With TM, we obtain for the neutral point defect V_Pd (next to 3 Mg, 7 Pd and 2 Sb) in MgPd4Sb (C2/m) (36-atom supercell, referenced to the pure elements) (remark: doubtful: it includes the strain energy of another functional's geometry) an E_f of 1.08 eV. Calculations on the (11-20) LaRuSbO6 surface (P312) (7.9 Å thin film) with N12 yield an ionization energy of 5.11 eV. Calculations on the (11-20) MnFe2Co surface (P-6m2) (7.3 Å thin film) with GGA-PBEsol (remark: doubtful) yield a surface formation energy of 3.32 J/m2. With rVV10, we obtain for PdBr3 (C2/m) an average volume per atom of 27.1 Å^3/atom. With r²SCAN, we obtain for Nb substituting for Mo (8-fold site) in V4Mo3Co (P4/mmm) (1 in 12) a lattice parameter along the a axis of 3.040 Å, a cell parameter along the c axis of 11.99 Å, a mean dopant–neighbour distance over the 8 closest atoms of 2.681 Å and a volume change per atom of 0.560 %. Calculations on the (101) V5W4Ru surface (P4/mmm) (8.9 Å thin film) with AM05 (remark: doubtful: it includes the strain energy of another functional's geometry) yield a surface formation energy of 3.87 J/m2. With r²SCAN, we obtain for the (101) Ga6Sn surface (P4/nbm) (7.1 Å thin film) an electronic density of states near the Fermi level (within about 0.2 eV) of 0.344 states/eV per atom. With PBEsol+DMFT, we obtain for the point defect Bi_Mo (site 2 of 2) in WMo2VSe8 (P3m1) (substitution level 1/6) a maximum dynamically screened moment of a d shell in the paramagnetic state of 0.642 Bohr magnetons and a largest instantaneous d-shell moment m_inst of 1.894 Bohr magnetons. With PET-OMAD-S (machine-learned potential), we obtain for the (001) Ta6WMo5 surface (Immm) (6.8 Å thin film) a surface formation energy of 2.93 J/m2. With optB88-vdW, we obtain for the (110) Mg5Ni surface (P4/mmm) (6.6 Å thin film) a calculated E_g of 0.00 eV. With GGA-PBEsol, we obtain for the (110) Ta3W4Cr surface (P4/mmm) (6.7 Å thin film) a calculated E_g of 0.00 eV. With GGA-PBEsol, we obtain for the (110) Nb5In surface (P4/mmm) (4.8 Å thin film) a surface formation energy of 2.04 J/m2. With HSE, we obtain for the (11-20) WN2 surface (P6422) (9.7 Å thin film) (remark: doubtful: it includes the strain energy of another functional's geometry) a surface formation energy of 2.74 J/m2. With HSE, we obtain for Zn2Pt16Si9 (P1) (widely separated impurity pair) an electronic density of states near the Fermi level (within about 0.4 eV) of 0.184 states/eV per atom. With PBEsol+DMFT, we obtain for the (11-20) YCo2Zn surface (R3m) (6.0 Å thin film) a calculated E_g of 0.00 eV. Calculations on the neutral point defect Zr_i in Zr2TiGeO8 (I-4) (supercell of 24 atoms) with r²SCAN (remark: doubtful: two programs disagree under PBEsol) yield a largest local spin magnetic moment μ_spin of 0.734 Bohr magnetons. Calculations on the (11-20) SrCu3 surface (R-3m) (4.2 Å thin film) with r²SCAN yield a work function of 3.58 eV. Calculations on a neutral In vacancy in IrInO4 (P2/c) (24-atom cell, from the pure elements) with r²SCAN (remark: doubtful) yield an E_f of 5.38 eV. With r2SCAN+D3(BJ)-ATM, we obtain for the (11-20) Hf3ZrC2Sn2 surface (P3m1) (8.3 Å thin film) an electronic density of states near the Fermi level (within about 0.2 eV) of 0.479 states/eV per atom. Calculations on the (100) MgLa2Y surface (I-4m2) (9.9 Å thin film) with vdW-DF-cx yield an electronic density of states near the Fermi level (within about 0.2 eV) of 1.616 states/eV per atom. Calculations on the point defect W_Hf in HfTa5C6 (P-3m1) (substitution level 1/4) with HSE yield an electronic density of states near the Fermi level (within about 0.4 eV) of 0.245 states/eV per atom. With GGA-PBEsol, we obtain for Cs2TaBrCl3I2 (Fmm2) an average volume per atom of 34.6 Å^3/atom. With MACE-MPA-0 (machine-learned potential), we obtain for the (010) surface of KMnF4 (P21/c) (7.7 Å film) a surface formation energy of 0.35 J/m2. Calculations on Rb2K2LiAgAs2 (P-1) with MACE-MPA-0 (machine-learned potential) yield a polycrystalline shear wave velocity of 1.600 km/s and a θ_D^el of 167.4 K.